Calculated properties

compound, symmetry, functional, result
coronene (C24H12), -, r2SCAN+rVV10, valence-band separation Ev1 − Ev2 0.00 eV
trigonal SnPuRbCl6, "P312, trigonal", r2SCAN+rVV10, energy above the convex hull 74 meV/atom; cohesive energy (E_coh) 3.76 eV per atom; ρ 3.59 g/cm3; formation energy E_f calculated with spin–orbit coupling (SOC) -1.977 eV per atom
orthorhombic Dy2LiRbO4, "Cmcm, orthorhombic", r2SCAN shifted to the HSE06 gap, refractive index along the a axis at 589 nm 1.89; refractive index for 589 nm light polarised parallel to the b-axis 1.86; refractive index for 589 nm light polarised parallel to the c-axis 1.87
trigonal PuMnRbBr6, "P-31c, trigonal", r2SCAN+U, energy above the convex hull 20 meV/atom; ρ 4.17 g/cm3